Computed values

Task: estimate the DFT-PBEsol result for tetragonal Cu2 Ga1 O2 Se2 Y1 [P4mm].
Answer: formation energy -1.3 eV/atom

Q: What does MVS give for trigonal S1 Se7 Sn3 Ti1 [P3m1]?
A: The mean electron effective mass is 0.95 m_e.

Task: estimate the HSE06+D3(BJ) result for triclinic C₅H₆N₂O₅ [P-1] (under an applied pressure of 2 GPa) (remark: doubtful).
Answer: mean electron effective mass 4.78 m_e

Task: estimate the DFT-PBEsol result for orthorhombic chromium disilicide [Fddd] (sheared by +1.12% between the [010] and [100] axes).
Answer: reflectance at 589 nm 47.73 %, refractive index at 589 nm 4.022, extinction coefficient at 589 nm 2.357, refractive index at 193 nm 2.072 and extinction coefficient at 193 nm 3.958
In experiments on CrSi2 (P6222), the refractive index is 1.214 (at 193.7 nm, polycrystalline film, synchrotron ellipsometry).

Q: What does GLLB-SC give for tetragonal silica [P4₂/mnm] (lattice fixed to that of GeO₂)?
A: The hole mass (harmonic mean over directions) is 1.583 m_e.

Q: What does rSCAN give for orthorhombic Be1 S3 Te1 Zn3 [Imm2] (42% unlike-species pairs, Cm ordering)?
A: The volume is 20 Å³/atom.

Q: What does DFT-r2SCAN give for Ni2CuSn [Amm2] (on the lattice of Ni2AgSn)?
A: The calculated band gap is 0.0 eV.

Task: estimate the PET-OMAD-S (machine-learned potential) result for orthorhombic Al5 Nb1 Ti6 [Cmmm] (under biaxial strain of +0.8% in the (010) plane).
Answer: energy relative to the unstrained cell 1.472 meV/atom and mean in-plane stress, positive in tension 1.786 GPa

Q: What does DFT-PBEsol give for monoclinic Fe7 Ti1 Zr1 [Cm]?
A: The net magnetic moment is 1.3 μB/atom.

Q: What does DFT-HSE06 give for tetragonal Au1 Co4 [I4/m] (spin polarization neglected) (remark: doubtful: it includes the strain energy of another functional's geometry)?
A: The energy relative to the ferromagnetic start is 1333 meV per Co atom.

Q: What does DFT-PBEsol give for tetragonal O4 Ta1 Ti1 [I-4m2] (under biaxial strain of +0.8% in the (001) plane)?
A: The density of states within about 0.2 eV of the Fermi level is 0.630 states/eV per atom, the spin polarisation near the Fermi level is 72.28 %, the largest spin moment on one atom is 0.545 μB, the energy relative to the unstrained cell is 1.372 meV/atom and the mean in-plane stress, positive in tension is 2.530 GPa.

Task: estimate the SOGGA result for trigonal Ba3 Fe2 Se9 Sr1 [P3m1] (remark: not the ground state).
Answer: net magnetic moment 0.0 μB/atom

Task: estimate the r2SCAN+SOC result for cubic ordered W₀.₀₆₂₅Mo₀.₉₃₇₅ [Pm-3m].
Answer: density of states within about 0.4 eV of the Fermi level 0.609 states/eV per atom

Q: What does SevenNet-0 (machine-learned potential) give for Zr3Nb3N4O6 [Amm2]?
A: The volume is 14 Å³/atom.

Task: estimate the LDA+SOC result for trigonal ordered ReS₀.₅Se₀.₅Te [P3m1].
Answer: density of states within about 0.2 eV of the Fermi level 0.861 states/eV per atom

Task: estimate the DFT-PBEsol result for orthorhombic aluminum niobate [P2₁2₁2] (under biaxial strain of +0.5% in the (100) plane).
Answer: energy relative to the unstrained cell 0.446 meV/atom and mean in-plane stress, positive in tension 1.681 GPa

Task: estimate the DFT-r2SCAN result for trigonal ordered HgBe₂Se₀.₅Te₂.₅ [P3m1].
Answer: volume 26 Å³/atom

Q: What does DFT-PBEsol give for MgIrF6 [R-3]?
A: The lowest optical phonon at the zone centre (negative if imaginary) is 107.9 cm⁻¹.

Task: estimate the DFT-PBEsol result for tetragonal ordered Ga₀.₆Al₀.₄As [I-4m2] (uniaxial strain ∥ [100]: +3%, transverse dimensions constant).
Answer: calculated band gap 0.6 eV
As measured, Ga0.6Al0.4As (alloy, F-43m) has a band gap of 1.92 eV (film, 296 K, band-edge photoluminescence peak energy, composition by AES).

Q: What does DFT-HSE06 give for Mg3V2O8 [R-3m]?
A: The volume is 11 Å³/atom.

Q: What does DFT (LDA) give for tetragonal Cd1 Na2 S4 Si1 [I-42m] (remark: doubtful: it includes the strain energy of another functional's geometry)?
A: The formation energy is -0.9 eV/atom.

Q: What does DFT-PBEsol give for Zr3AlC [Pm-3m]?
A: The lowest optical phonon at the zone centre (negative if imaginary) is 179.2 cm⁻¹.

Q: What does TPSS give for tetragonal potassium niobate [P4mm] (sheared by +3.6% between the [110] and [001] axes) (remark: doubtful: the cells may differ in a second way, such as a distortion that only some of them made, so their differences needn't come from the stated change)?
A: The mean electron effective mass is 0.54 m_e.

Q: What does r2SCAN-L give for hexagonal hafnium monoxide [P-62m]?
A: The density of states within about 0.2 eV of the Fermi level is 0.024 states/eV per atom.